According to r²SCAN, K3NaCa(CN2)3 (R-3m) has an E_form of -0.75 eV atom⁻¹. At the r²SCAN level, Ta3O5F4 (C2/m, No. 12) shows an E_form of -3.25 eV atom⁻¹.